tetragonal WSi2 (space group I4/mmm), (110) surface, 4.6 Å film by DFT (PBE) => mean nearest-neighbour (NN) spacing 2.553 Å, slab thickness between the outermost nuclei 2.453 Å, shortest nearest-neighbor distance 2.553 Å
SnSi4CGe4 (space group Cm), neutral Si vacancy (site 4 of 4), 30-atom cell by DFT-LDA => electronic density of states near the Fermi level (within about 0.4 eV) 0.252 states/eV per atom